DFT results

According to DFT-PBEsol, a thin film exposing the (100) face of WHfO4 (~10 Å thick ({110} of the parent tetragonal lattice), outermost O replaced by Se) has a mean distance to the nearest neighbour of 2.069 Å, a height between the outermost atoms of 11.24 Å and a distance from a replaced site to the nearest atom of the rest of the film of 2.602 Å.

At the DFT-PBEsol level, the (110) facet of rocksalt USb (8.6 Å thin film) shows a mean distance to the nearest neighbour of 3.020 Å, a distance between the film's outermost nuclei of 6.970 Å and a shortest distance between two atoms of 2.986 Å.

According to DFT-HSE06, the (10-10) facet of SnPb3S4 (#166) (4.8 Å thin film) has a mean distance to the nearest neighbour of 2.631 Å, a distance between the film's outermost nuclei of 3.364 Å and a shortest distance between two atoms of 2.534 Å.

According to DFT-r2SCAN, the (100) facet of RhRuBaP2 (#119) (4.0 Å thin film) has a mean distance to the nearest neighbour of 2.452 Å, a distance between the film's outermost nuclei of 3.116 Å and a shortest distance between two atoms of 2.237 Å.

At the DFT-PBEsol level, a thin film exposing the (10-11) face of Zr2Mg (~14 Å thick, outermost Mg replaced by Cd) shows a mean distance to the nearest neighbour of 3.030 Å, a height between the outermost atoms of 11.38 Å and a distance from a replaced site to the nearest atom of the rest of the film of 3.108 Å.

At the DFT-HSE06 level, the (11-20) facet of TlCdCsCl6 (#149) (10.2 Å thin film) shows a mean distance to the nearest neighbour of 2.618 Å, a distance between the film's outermost nuclei of 9.939 Å and a shortest distance between two atoms of 2.390 Å.

According to DFT-r2SCAN, the (100) facet of PtLaMg (#129) (8.4 Å thin film) has a mean distance to the nearest neighbour of 2.800 Å, a distance between the film's outermost nuclei of 6.708 Å and a shortest distance between two atoms of 2.679 Å.

At the DFT-r2SCAN level, the (101) facet of Pd4Te (#114) (7.9 Å thin film) shows a mean distance to the nearest neighbour of 2.614 Å, a distance between the film's outermost nuclei of 7.858 Å and a shortest distance between two atoms of 2.484 Å.

At the DFT-r2SCAN level, the (11-20) surface of Pt3Cu (R-3m) (5.4 Å film) shows a mean distance to the nearest neighbour of 2.586 Å, a distance between the film's outermost nuclei of 3.982 Å and a shortest distance between two atoms of 2.537 Å.

At the DFT-r2SCAN level, the (010) surface of Ge2Si2C (Cm) (5.4 Å film) shows a mean distance to the nearest neighbour of 2.037 Å, a distance between the film's outermost nuclei of 4.581 Å and a shortest distance between two atoms of 1.778 Å.

At the DFT-r2SCAN level, the (100) surface of LaRuPdSi2 (I-4m2) (6.2 Å film) shows a mean distance to the nearest neighbour of 2.520 Å, a distance between the film's outermost nuclei of 4.492 Å and a shortest distance between two atoms of 2.335 Å.

According to DFT-HSE06, the (100) facet of MnCs2F2Cl4 (#139) (13.8 Å thin film) has a mean distance to the nearest neighbour of 2.351 Å, a distance between the film's outermost nuclei of 13.42 Å and a shortest distance between two atoms of 1.794 Å.